Task: estimate the HISS result for Zn on Y's site in cubic Y2O3 (Ia-3) (on the Y site with 6 O neighbours at a mean 2.28 Å, net spin 1 μB at charge 0 and 0 μB at charge -1) (remark: the same atoms are lower as another defect; such values missed their lab check).
Answer: lattice relaxation energy in charge state 0, starting from the relaxed structure of charge state -1 1.28 eV, Huang–Rhys factor S for relaxation in charge state 0 from the geometry of charge state -1 34, effective vibrational quantum ħΩ at charge 0 along the generalized coordinate Q between charge states 0 and -1 33 meV, lattice relaxation energy in charge state -1, starting from the relaxed structure of charge state 0 1.38 eV, Huang–Rhys factor S for relaxation in charge state -1 from the geometry of charge state 0 35 and effective vibrational quantum ħΩ at charge -1 along the generalized coordinate Q between charge states 0 and -1 35 meV

Q: What does DFT-r2SCAN give for a Pd(Al) center in w-AlN (N↑ − N↓ equivalent to 1 μB at q = +2 and 2 μB at q = +1) (remark: one charge would lose its carrier to a band; such barriers missed their lab check, and real ones can be far lower)?
A: The classical thermal barrier for hole capture from the 1D configuration-coordinate model, starting charge state +1 is 0.18 eV and the Marcus barrier for hole capture in charge state +1 is 0.18 eV.